Simulation summary

Formula; Symmetry; Theory; Maximum atomic magnetic moment μ_max [Bohr magnetons]; net magnetization [T]; Absolute value of the spin polarization at E_F [%]; E(lowest non-FM order) − E(FM) [meV per magnetic atom]; observed
BiMn; P63/mmc; DFT-r2SCAN; 4.23; 0.96; 69; 98; "BiMn (NiAs type, P63/mmc): saturation magnetisation 0.855 T (0 K); BiMn (low-temperature phase, NiAs type, P63/mmc): ordered moment 4 μB (for Mn, 10 K, neutron diffraction)"
Li2SrRh3; P6/mmm; DFT-r2SCAN; 0.77; 0.00; 0.0; -8; -